formula, space group, system, method, result
HfO8V3, "Immm, no. 71", -, PBEsol, theoretical band gap E_g 0.00 eV
TiVSi, P4/nmm, "+2% uniaxial strain along [100], other dimensions held", WC, N(E) within ~0.2 eV of E_F 0.560 states/eV per atom
ordered Mg0.25Cd0.5Zn0.25Te, "P-42m, no. 111", -, PBEsol, theoretical band gap E_g 1.12 eV
Ge3IrSr, "I4mm, no. 107", -, PET-OMat-S (machine-learned potential), formation energy -0.53 eV per atom